First-principles data

L12 PtCu3, +3% uniaxial strain along [110] by rVV10 → average DOS within approximately ±0.2 eV of the Fermi level 0.449 states/eV per atom, E_strain 4.560 meV per atom, uniaxial normal stress (compression negative) 3.472 GPa
TiPtAl2 (space group P4/mmm), on the lattice of TiNiAl2 by MS-PBEl → average DOS within approximately ±0.2 eV of the Fermi level 0.319 states/eV per atom, mean carrier speed at the Fermi energy 4.691 10⁵ m/s
zirconium monosulfide (ZrS) (space group P4/nmm), +3% biaxial strain in the (110) plane, other dimensions held by DFT-LDA → average DOS within approximately ±0.2 eV of the Fermi level 0.759 states/eV per atom, mean carrier speed at the Fermi energy 4.232 10⁵ m/s
NbW8 (space group I4/mmm), -3% biaxial strain in the (001) plane by OFR2 → average DOS within approximately ±0.2 eV of the Fermi level 0.394 states/eV per atom
Mn3Fe2Pt (space group P3m1) by revTPSS (remark: not the ground state) → average DOS within approximately ±0.2 eV of the Fermi level 1.039 states/eV per atom, spin polarisation in the vicinity of the Fermi level -55.89 %, maximum spin magnetic moment on a single atom 3.496 μB
Y5BSe4 (space group I4/m) by r2SCAN+D3(BJ)-ATM → average DOS within approximately ±0.2 eV of the Fermi level 0.317 states/eV per atom
Co2RuAl4 (space group R3m) by r2SCAN+rVV10 (remark: doubtful: the average over energy may be far from the value at the Fermi level itself, and can even change the other way) → average DOS within approximately ±0.2 eV of the Fermi level 0.492 states/eV per atom
CsCl-type PdAl by DFT-LDA → average DOS within approximately ±0.2 eV of the Fermi level 0.314 states/eV per atom, mean carrier speed at the Fermi energy 9.807 10⁵ m/s, polycrystalline shear modulus in the Voigt-Reuss-Hill approximation 56.82 GPa, E_Hill 154.4 GPa, c11 218.7 GPa, c12 164.1 GPa
CeCu2Pb2 (space group I4/mmm) by r²SCAN (remark: doubtful: the cells may be in different spin or electronic states, so their differences needn't come from the stated change) → average DOS within approximately ±0.2 eV of the Fermi level 0.664 states/eV per atom
CuSb (space group P21/m), at 4 GPa by DFT-LDA → average DOS within approximately ±0.2 eV of the Fermi level 0.400 states/eV per atom, mean carrier speed at the Fermi energy 9.750 10⁵ m/s
SrCu2O3 (space group Cmmm) by HSE → average DOS within approximately ±0.2 eV of the Fermi level 0.192 states/eV per atom
CrCu3 (space group Pmmn) by MS0 → average DOS within approximately ±0.2 eV of the Fermi level 0.438 states/eV per atom, maximum spin magnetic moment on a single atom 3.520 μB